Compound, System, Method, Remark, "Core-level Zr 3d5/2 binding energy (from the vacuum level of the adsorbate-free surface, calibrated to one measured line) [eV]"
α-cristobalite SiO2(101) surface with 4.9 single silanol groups per nm², "Zr atom (in C8H26N4Zr; bonded to 4 N, and to 2 O of the surface) of reacted Zr(NMe2)4 (turned into C8H26N4Zr (with H2 from the slab, on O)), adsorbate coverage of 0.61 per nm²", PBEsol ΔSCF on r²SCAN+rVV10 geometries, "its lab check passed, but had no case like this; its calibration, in a metal, may not carry over; other products may be lower; less sure for a transition metal in a compound", 186.57